Compound  Symmetry  Case  Functional  Remark  Result
monoclinic hafnia  -  $\mathrm{Sr_{Hf}}$-$\mathrm{W_{Hf}}$, q = +1, S = 1/2, approximately C1 symmetry  DD-PBE0 on HSE06 geometries  this charge is never the stable one  integrated spin density summed over all Hf sites -0.03 electrons; integrated spin density summed over all O sites 1.01 electrons; integrated spin density summed over all Sr sites 0.02 electrons; integrated spin density summed over all W sites 0.00 electrons
rhombohedral LAO  R-3c  $\mathrm{N_{O}}$-$\mathrm{v_{La}}$, charge +1, C1 symmetry, local vibrational mode: the highest of 2 found about its light atoms  DFT (r2SCAN)  its lab check passed, but had no case like this  mode frequency (harmonic) 1045 cm^-1; harmonic LVM frequency (defect nitrogen as ¹⁵N instead of ¹⁴N) 1024 cm^-1
SiO$_2$/Si(111) stack (structure 2)  -  Si dangling bond (backed by three O) (charge +1; 1.0 Å into the amorphous SiO2 from the interface; nearest its centre are Si at 0.0 Å, O at 1.6 Å and O at 1.6 Å) in a stack  PBEsol on HSE06 geometries  atoms' shifts narrowly missed their lab check; one small model of the interface  initial-state O 1s BE shift due to the defect for the atom with the higher of 2 distinct values 3.4 Å from its center 0.76 eV; initial-state shift in the 1s binding energy of one oxygen atom caused by the defect centered 3.6 Å away 0.49 eV; initial-state shift in the 1s binding energy of one oxygen atom caused by the defect centered 3.7 Å away 0.27 eV; initial-state shift in the 2p binding energy of one silicon atom caused by the defect centered 3.9 Å away 0.43 eV
elementary step RhF$_6$* + H* ⟶ RhF$_5$* + HF* on H-precovered Rh(111) at 9.9 H per nm²  -  1.01 nm² surface supercell  harmonic transition-state theory on RPBE//rev-vdW-DF2  the barrier may be too low, as DFT didn't follow the whole path; DFT didn't follow the whole path; may be too fast, as any rise to the separated fragments isn't counted  log10 of the site-normalized forward rate constant in s⁻¹ at unit coverages, 200 °C 5.7; log10 of the site-normalized forward rate constant in s⁻¹ at unit coverages, 300 °C 7.0; log10 of the site-normalized forward rate constant in s⁻¹ at unit coverages, 400 °C 8.0
an O vacancy with added F near the interface of amorphous Al2O3 on β-Ga2O3(-201)  -  5.0 Å into the amorphous Al2O3 from interface 1  DFT (r2SCAN)  one site in one model; a lower structure may be missing; not checked against measurements  binding energy (positive if bound) relative to interstitial F 5.2 Å into the amorphous Al2O3 (Fermi level at the VBM of β-Ga2O3) 2.50 eV; binding energy (positive if bound) relative to interstitial F 5.2 Å into the amorphous Al2O3 (Fermi level at mid-gap of β-Ga2O3) 2.50 eV; binding energy (positive if bound) relative to interstitial F 5.2 Å into the amorphous Al2O3 (Fermi level at the CBM of β-Ga2O3) 2.50 eV
BN (boron nitride)  -  knocked-on boron atom, hexagonal BN structure, bonded to 3 N, 192-atom cell at 0 K, at r2SCAN+rVV10's lattice, kicked about 3° off [0001], 88° from pointing at a bonded neighbour, on a line that passes 0.2 Å from the N atom 3.2 Å ahead  r2SCAN molecular dynamics  -  maximum kinetic energy of any atom other than the PKA at a recoil energy of 35.7 eV 14.4 eV; maximum kinetic energy of any atom other than the PKA at a recoil energy of 39.1 eV 17.5 eV; maximum kinetic energy of any atom other than the PKA at a recoil energy of 42.8 eV 20.9 eV
ZrO$_2$ (polar orthorhombic, No. 29) doped with V on 6.25% of cation sites and N on 3.12% of anion sites  -  zero external stress, single Zr$_{30}$V$_2$O$_{62}$N$_2$ SQS cell, concerted ferroelectric switching by O migration across the cation layers via Pbcm  r2SCAN+rVV10  -  V/N$_{cation}$ at the transition state 32.82 Å^3; computed energy band gap (at the transition state) 2.53 eV
H-free a-SiO_xC_y with 9 at.% C (cell composition Si$_{42}$C$_{10}$O$_{64}$)  -  reaction Si-C + HBr → Si-Br + H-C of one molecule with one Si-C bond, one site selected for low TS energy, d(Si–C) = 1.97 Å, attacked Si with 2 O and 2 C neighbors, leaving C with 4 Si, ∠Si–C–Si = 84°, 104°, 129° from the attacked bond  r2SCAN+rVV10  this method missed its lab check on reaction energies; the glass is a bond-switching model  Gibbs free energy of reaction at 25 °C with each gas at 1 bar 1.07 eV; Gibbs free energy of reaction at 400 °C with each gas at 1 bar 1.69 eV; Gibbs free energy of reaction at 900 °C with each gas at 1 bar 2.49 eV
Ir(hfac)(CO)$_2$/B$_2$H$_6$ thermal ALD process for Ir on Ir(100)  -  doses: 10 Pa for 2 s then 100 Pa for 10 s, with 5 s purges, hfac: hexafluoroacetylacetonate  a mean-field microkinetic model on RPBE//rev-vdW-DF2 (worse than guessing on published processes)  this model missed its lab check; the model has no sink for the precursor's carbon, so any that stays limits growth; saturation is unsure, as dense layers rebuild the surface; no growth of Ir, with solid B6O favoured; that may be false, as this functional puts deposition too far uphill  net per-cycle Ir growth at 100 °C 0.00 atoms/nm²
amorphous Ga-Zn oxide (Ga:Zn = 2:1)  -  Zn atom (bonded to 6 O at 1.97 to 2.37 Å), defect-free, quenched sample 3  r2SCAN with semicore states  such values missed their lab check; a learned potential made the glass  ⁶⁷Zn quadrupolar coupling constant C_Q 12.3 MHz
glassy Al$_2$SiO$_5$  -  reaction Al-O + H2 → Al-H + H-O of one molecule with one Al-O bond, attack at Al 4-fold coordinated by O, leaving O 2-fold coordinated by Al with a 126° bond angle, one 1.7 Å bond chosen for low TS and product energies  r2SCAN on r2SCAN+rVV10 geometries  barely checked against measurements; a learned potential made the glass; other bonds change too; probably about 0.2 eV too low, to judge by coupled cluster on molecules; the search is unsure in glasses with a metal; the attacked bond doesn't fully break  relative TS energy ΔE$_{TS}$ (w.r.t. the gas-phase reactant and guest-free glass) 0.87 eV; activation energy relative to the molecule's lowest-energy state next to the bond 0.80 eV
α-cristobalite SiO2(101) with 4.9 single silanols per nm²  -  band of the bend of CH bonded to two C and Hf (mixed with the C-C stretch of CH bonded to two C and Hf; the 4th highest in wavenumber of 6 such; 4 modes per cell) at the reacting site after the step O-H* + HfCp2Cl2 → O-Hf(C5H5)2Cl* + HCl, 1.6 nm² cell  r2SCAN+rVV10  not checked against measurements; the product may have lower forms  surface-normal component of the infrared intensity per cell 13 km/mol